{"formula": "Li2GeTeO6", "sg": "R3", "case": "temperature: 300", "xc": "Boltzmann equation in PET-MAD, on a structure that the potential relaxed and DFT didn't", "orientationally averaged κph at T = 300 K from the BTE with MLIP force constants [W/m·K]": 9.22, "lattice thermal conductivity along the most conductive direction at 300 K from the Boltzmann transport equation with a machine-learned potential [W/m·K]": 11.99, "lattice contribution to the thermal conductivity at 300 K, minimized over direction (Boltzmann equation, ML interatomic potential) [W/m·K]": 3.68, "κph anisotropy ratio (max/min, 300 K, MLFF + BTE)": 3.26, "isotopically pure mean κL at 300 K (MLIP, BTE) [W/m·K]": 9.36, "MLIP-predicted mean relative line width of the phonon modes at 300 K from the Peierls-Boltzmann equation [%]": 2.3}
{"formula": "KGaGe", "sg": "P-6m2", "case": "temperature: 300, grain: 50", "xc": "Boltzmann equation in PET-MAD, on a structure that the potential relaxed and DFT didn't", "orientationally averaged κph at T = 300 K from the BTE with MLIP force constants [W/m·K]": 4.93, "lattice thermal conductivity along the most conductive direction at 300 K from the Boltzmann transport equation with a machine-learned potential [W/m·K]": 6.58, "lattice contribution to the thermal conductivity at 300 K, minimized over direction (Boltzmann equation, ML interatomic potential) [W/m·K]": 1.63, "κph anisotropy ratio (max/min, 300 K, MLFF + BTE)": 4.05, "isotopically pure mean κL at 300 K (MLIP, BTE) [W/m·K]": 5.05, "MLIP-predicted mean relative line width of the phonon modes at 300 K from the Peierls-Boltzmann equation [%]": 1.7}